Computed values

Calculations on SrAgGa [No. 62] with DFT-r2SCAN yield a formation energy of -0.38 eV atom⁻¹.